PBEsol run on monoclinic CuAl in C2/m, W_Cu, the 2a Cu site, cell with β = 125° (remark: not checked against measurements) finished: ΔEf relative to the most stable W site (Cu-rich limit set by E_f = 0 for a native defect) = 0.72 eV, ΔEf relative to the most stable W site (Al-rich limit set by E_f = 0 for a native defect) = 0.72 eV, relative formation energy of W (most stable site = 0) at chemical potentials midway between the two limits = 0.72 eV